Li4Ni2Fe5O12 (space group P2_1) | r2SCAN+U | bulk modulus: 143 GPa
PbNb12Se16 (space group P-1) | r2SCAN+rVV10 | bulk modulus: 90 GPa
Li2FeAlO4 (space group C222_1) | r2SCAN+U | bulk modulus: 92 GPa
NaBaCa (space group P4/nmm) | r2SCAN+rVV10 | bulk modulus: 10 GPa
HfCuGeAs (space group P4/nmm) | r2SCAN+rVV10 | bulk modulus: 134 GPa
K2HgGeTe4 (space group I-42m) | r2SCAN meta-GGA | bulk modulus: 19 GPa
D023 hafnium trialuminide (space group I4/mmm) | DFT (PBEsol) | bulk modulus: 111 GPa
calcium tellurate (space group Pbcn) | r2SCAN+rVV10 | bulk modulus: 98 GPa
Sr2Pt2In (space group C2/c) | r2SCAN+rVV10 | bulk modulus: 71 GPa
Ba2CuWO6 (space group I4/mmm) | r2SCAN meta-GGA | bulk modulus: 129 GPa
Cs2CeO3 (space group Cmc2_1) | r2SCAN meta-GGA | bulk modulus: 37 GPa
LaCCl (space group C2/m) | r2SCAN+D4 | bulk modulus: 28 GPa
cobalt sulfoantimonide (space group P2_13) | r2SCAN+rVV10 | bulk modulus: 125 GPa
La4AsTe7 (space group P-4m2) | r2SCAN+rVV10 | bulk modulus: 61 GPa
KInTe2 (space group I4/mcm), no spin | r2SCAN+rVV10 | bulk modulus: 22 GPa
MnCo5Ga4 (space group C2/m) | r2SCAN meta-GGA | bulk modulus: 166 GPa
niobium(IV) telluride (space group P6_3/mmc) | r2SCAN+D4 | bulk modulus: 30 GPa
Sc2RhIn (space group Fm-3m) | r2SCAN meta-GGA | bulk modulus: 107 GPa
FeCo6Al5 (space group P-3m1) | r2SCAN meta-GGA | bulk modulus: 190 GPa
MnGaSn (space group I4/mmm) | r2SCAN meta-GGA | bulk modulus: 67 GPa
Zn4P6ON12 (space group I-43m) | r2SCAN+rVV10 | bulk modulus: 173 GPa
MgInGaTe4 (space group I-4) | r2SCAN meta-GGA | bulk modulus: 27 GPa
Ba2La2O5 (space group Pnma) | r2SCAN+rVV10 | bulk modulus: 73 GPa
ZnMnAl4Se8 (space group P-4) | r2SCAN meta-GGA | bulk modulus: 42 GPa
Nd2CuTe4 (space group P2_1) | r2SCAN meta-GGA | bulk modulus: 50 GPa
CoNi7Si8 (space group P-1) | DFT (PBEsol) | bulk modulus: 189 GPa
Ca2RhCu2 (space group Immm) | r2SCAN meta-GGA | bulk modulus: 70 GPa
BaGdO2 (space group R-3m) | r2SCAN meta-GGA | bulk modulus: 104 GPa
Ta4In (space group C2/m) | r2SCAN meta-GGA | bulk modulus: 176 GPa
Zr3AlC (space group Cmcm) | r2SCAN meta-GGA | bulk modulus: 134 GPa
La5Bi2Sb2 (space group C2/m) | r2SCAN+rVV10 | bulk modulus: 45 GPa
Th4GeAs3 (space group Pm-3m) | r2SCAN+rVV10 | bulk modulus: 105 GPa